| Compound | Space group | Theory | Remark | Heat of formation [eV per atom] |
|---|---|---|---|---|
| orthorhombic V5Sn | Cmmm | OFR2 | doubtful: it includes the strain energy of another functional's geometry | -0.05 |
| orthorhombic BiYO3 | Pna21 | rSCAN | doubtful: it includes the strain energy of another functional's geometry | -2.61 |
| AgInSeTe | Cc | PET-MAD-S 1.6 (machine-learned potential) | - | -0.45 |
| rhombohedral CsLuTe2 | R-3m | r2SCAN | - | -1.58 |
| HfTi3V2Ta4C10 | Pm | PBEsol | - | -0.74 |
| tetragonal GeSiC | I41md | vdW-DF2 | doubtful: it includes the strain energy of another functional's geometry | 0.50 |
| rhombohedral Pt7Ag6 | R-3m | PET-OMat-S (machine-learned potential) | - | 0.01 |
| monoclinic Sn2SiSeS3 | Cm | r2SCAN | - | -0.53 |
| orthorhombic LaNi2Ga5 | Immm | r²SCAN+rVV10 | - | -0.58 |
| tetragonal Zr4NbGa3 | I4/mcm | vdW-DF3-opt2 | doubtful: it includes the strain energy of another functional's geometry | -0.53 |
| cubic AuNiSb | F-43m | r2SCAN | - | -0.07 |
| rhombohedral RhTeS2 | R-3m | PBEsol | - | -0.35 |
| Zr4Co | Ibam | PET-OMat-S (machine-learned potential) | - | -0.11 |
| triclinic Y2Pd3Pt3Si | P1 | r2SCAN | - | -1.08 |
| tetragonal Ti3Cu2Ga | P4/mmm | optB86b-vdW | doubtful: it includes the strain energy of another functional's geometry | -0.22 |
| tetragonal Ca4MgAg | P4/mmm | PET-OMAD-S (machine-learned potential) | - | -0.12 |
| tetragonal LaRhPdIn2 | P4/nmm | HSE06 | doubtful: it includes the strain energy of another functional's geometry | -0.79 |
| ZrNbCN | P3m1 | PBEsol | - | -1.18 |
| orthorhombic Ta2Se5 | Pmmn | r²SCAN+rVV10 | doubtful: it includes the strain energy of another functional's geometry | -0.53 |
| tetragonal La4Al3InO4 | I4mm | PBEsol | - | -1.99 |
| tetragonal lead diselenide (PbSe2) | I4/mcm | PBEsol | - | -0.32 |
| cubic Ba4Mg3Cd | Im-3m | BEEF-vdW | - | -0.14 |
| tetragonal In2BSb3 | I-4m2 | GAM | doubtful: it includes the strain energy of another functional's geometry | 0.42 |
| monoclinic NiPd7B4 | Cm | HSE06 | doubtful: it includes the strain energy of another functional's geometry | -0.33 |
| Ga4PAs2Sb | I-4 | HSE06 | - | -0.39 |
| RuIr3S8 | R-3 | r2SCAN | - | -0.49 |
| PtS2Cl2 | C2/m | vdW-DF2 | doubtful: it includes the strain energy of another functional's geometry | -0.44 |
| orthorhombic HfTaW2Si2 | Fmm2 | r²SCAN+SOC | doubtful: it includes the strain energy of another functional's geometry | -0.38 |
| rhombohedral Sc4RhCu2Ga | R-3m | SG4 | doubtful: it includes the strain energy of another functional's geometry | -0.55 |
| orthorhombic Nb2WTiO8 | Cmmm | r²SCAN+rVV10 | - | -2.75 |
| orthorhombic Sc2ZrO | Cmmm | LDA | doubtful: it includes the strain energy of another functional's geometry | -1.68 |
| triclinic GaBiV2O8 | P-1 | WC | doubtful: it includes the strain energy of another functional's geometry | -2.08 |